{"compound": "Mg₁₆Hf₇MoO₃₂", "space_group": "C2/m, no. 12", "method": "DFT (r2SCAN)", "D_calc [g/cm^3]": 5.25, "energy above the lowest-energy combination of other phases [meV per atom]": 104, "cohesion energy [eV/atom]": 6.15}
{"compound": "KBO₂", "space_group": "R3̄c, no. 167", "method": "r2SCAN+rVV10", "D_calc [g/cm^3]": 2.48, "energy above the lowest-energy combination of other phases [meV per atom]": -48, "cohesion energy [eV/atom]": 5.71, "experiment": "density = 2.3 g/cm³ (298 K)"}
{"compound": "Ba₂MoO₅", "space_group": "Pnma, no. 62", "method": "r2SCAN+rVV10", "D_calc [g/cm^3]": 6.23, "energy above the lowest-energy combination of other phases [meV per atom]": -35, "cohesion energy [eV/atom]": 5.97}
{"compound": "Ag2InGaSe4", "space_group": "I-4", "method": "r2SCAN+rVV10", "D_calc [g/cm^3]": 5.71, "energy above the lowest-energy combination of other phases [meV per atom]": 1, "cohesion energy [eV/atom]": 3.36}